## tetragonal YLa₂O₄Cl (No. 123)
PBEsol results
remark: doubtful
hole effective mass (harmonic mean over directions): 1.712 m0